First-principles data

Crystal	Symmetry	Case	Functional	Remark	Result
cubic NaBaIrH₆	F4̄3m	point defect Na(Ir)⁰, 72-atom cell, μ_i = μ_i(pure element)	LDA	doubtful: it includes the strain energy of another functional's geometry	formation energy 7.66 eV
monoclinic Hf₂Ti₃Si₄	P2₁/c	point defect Sc(Hf), 1/8 substitution	PBEsol	-	density of states within about 0.4 eV of the Fermi level 0.620 states/eV per atom
triclinic In₃Ga₃P₂As₄	P1	point defect S(As) (site 3 of 4), 1/8 substitution	r²SCAN	doubtful	substitution energy -0.06 eV
BaInTeO6	P312	(11-20) surface, 10.9 Å film	LDA	-	work function 7.38 eV